When MnZn (#221) is calculated with DFT-PBEsol, the compression modulus is 134 GPa.
Experiment gives GaS (P63/mmc) a bulk modulus of 37 GPa. When β-gallium(II) sulfide is calculated with DFT (LDA), the compression modulus is 39 GPa.
We ran MACE-MPA-0 (machine-learned potential) on SnSiO4 (#3) and found that its compression modulus is 25 GPa.
We ran AM05 on cubic Laves phase SrPd2 (#227) and found that its compression modulus is 97 GPa.